Computed values

compound & symmetry & system & functional & remark & result & measured \\
\hline
Ge2SiN4 & Cc, No. 9 & -0.5% biaxial strain in the (001) plane & PBE+D3 & - & electron band mass 0.30 m_e & - \\
InCr3O4Cl4 & - & sheet, -1.5% biaxial strain in its plane & PBE & - & net magnetic moment μ 0.75 μ_B/atom & - \\
Ta5Al2C3 & R-3m, No. 166 & - & optB88-vdW & - & density of electronic states g(E) within roughly 0.2 eV on either side of the Fermi level 0.196 states/eV per atom & - \\
ordered In0.5Al1.5O3 & Cm, No. 8 & - & PBE & - & mean first-shell distance at the Al site 1.880 Å & - \\
R8 Si & - & - & PBE & - & total energy with respect to the diamond structure 160.4 meV/atom & - \\
InAlAsSb & R3m & - & MACE-MPA-0 (machine-learned potential) & - & min. optical phonon freq. at Γ (imag. as negative) 40.44 1/cm & - \\
TiSiC2 & R3m, No. 160 & - & r²SCAN & - & K0 191 GPa & - \\
Fe & Fm-3m, No. 225 & - & LDA & doubtful & DOS(EF) 1.564 states/eV per atom; average Fermi velocity 3.908 10⁵ m/s & - \\
ordered Cs0.8K0.2F & C2/m, No. 12 & - & PBE & - & electron band mass 0.45 m_e & - \\
CuGaO2 & P3m1, No. 156 & - & PBE & - & lattice parameter a 3.241 Å; length of lattice vector c 5.508 Å; density 5.477 g/cm³; average nearest-neighbor distance 1.923 Å & CuGaO2 (R-3m): density 6.034 g/cm³ (X-ray) \\
TiMo & R-3m & - & r²SCAN & - & E_f 0.20 eV/atom & - \\
VW2NbS8 & Pmm2, No. 25 & -1.6% biaxial strain in the (010) plane & PBE+D3(BJ) & - & density of electronic states g(E) within roughly 0.4 eV on either side of the Fermi level 0.346 states/eV per atom; near-EF spin polarization -7.85 %; largest atomic spin magnetic moment 0.491 μ_B; strain energy per atom 7.406 meV/atom; average in-plane stress (tensile positive) -4.368 GPa & - \\
Cs2PbGeCl6 & Fm-3m, No. 225 & - & HSE06 & - & theoretical Eg^dir 1.901 eV & - \\
LiC & Immm & +3% biaxial strain in the (010) plane & PBEsol & - & ε(0) 6.6 & - \\
FeVS2Te2 & - & sheet & PBE & - & net magnetic moment μ 0.04 μ_B/atom & - \\
ordered Hf0.25Ti0.75Si & P21/m, No. 11 & +3% biaxial strain in the (001) plane & PBE & - & maximum first-shell bond length around silicon 2.871 Å; strain perpendicular to the (001) plane -1.606 % & - \\
TiNbAlC & P-3m1, No. 164 & -4.5% uniaxial strain along [0001] & LAK & - & density of electronic states g(E) within roughly 0.4 eV on either side of the Fermi level 0.337 states/eV per atom & - \\
ordered Si0.5Sn0.5 & P63/mmc, No. 194 & - & r2SCAN+D3(BJ)-ATM & - & theoretical Eg 0.00 eV & - \\
Rh2MnSi & Fm-3m & - & PBEsol & - & net magnetic moment μ 1.15 μ_B/atom & - \\
monoclinic CoGe & - & +4.5% biaxial strain in the (001) plane, other dimensions held & PET-MAD-S 1.6 (machine-learned potential) & - & strain energy per atom 50.73 meV/atom; average in-plane stress (tensile positive) 12.51 GPa & - \\
ordered LaW0.5Mo0.5N3 & Pmm2, No. 25 & +1.2% uniaxial strain along [010] & RPBE & - & density of electronic states g(E) within roughly 0.2 eV on either side of the Fermi level 0.088 states/eV per atom & - \\
In6SbAs2P3 & P31m, No. 157 & +2% biaxial strain in the (0001) plane & PBE & - & strain perpendicular to the (0001) plane -0.977 % & - \\
SnGe5Se6 & Pm, No. 6 & - & PET-MAD-S 1.6 (machine-learned potential) & - & K0 31 GPa & - \\
CoPt2Ni & Cmmm, No. 65 & +1% biaxial strain in the (010) plane & PBEsol & - & average volume per atom 13.0 Å3/atom & - \\